Compound	System	Functional	Remark	Result
Br-covered Ir(100) at a coverage of 6.8 Br atoms/nm², starting from the clean surface	reaction 1/2 Br2(g) → Br(surface), surface area of 1.18 nm² per cell	rev-vdW-DF2//r2SCAN+rVV10	r2SCAN+rVV10 missed its lab check	mean differential reaction energy over the range from zero to this coverage -1.95 eV; avg. reaction energy, initial coverage 3.4 nm⁻², final coverage as stated -1.89 eV
Si(100) slab with S surface coverage of 0.8 atoms per square nanometre, built from the bare p(2×2) surface with buckled dimers	reaction H2S(g) → S(surface) + H2(g), surface area of 1.18 nm² per cell	rev-vdW-DF2//r2SCAN+rVV10	r2SCAN+rVV10 missed its lab check on metals	mean differential reaction energy over the range from zero to this coverage -1.58 eV
H-passivated Ge(111), one H per top Ge, with 7.2 nm⁻² O added by adsorption	reaction 1/2 O2(g) → O(surface), surface area of 1.25 nm² per cell	RPBE//r2SCAN+rVV10	r2SCAN+rVV10 missed its lab check on metals	mean differential reaction energy over the range from zero to this coverage -2.30 eV; avg. reaction energy, initial coverage 2.4 nm⁻², final coverage as stated -2.29 eV